Calculated properties

Calculations on TiSn7O8(SO4)8 (P-1) with r2SCANh yield a magnetic moment per atom of 0.00 μ_B/atom.

With r2SCAN meta-GGA, we obtain for Ni5Pt4 (I4/mmm) a magnetic moment per atom of 0.65 μ_B/atom.

With r2SCAN meta-GGA, we obtain for KTmO2 (R-3m) (remark: 4f moments left out) a magnetic moment per atom of 0.00 μ_B/atom.

With HSE06 hybrid DFT, we obtain for Ca3Cu12Sn16VO48 (Fmm2) (remark: the magnetic order is undecided) a magnetic moment per atom of 0.11 μ_B/atom.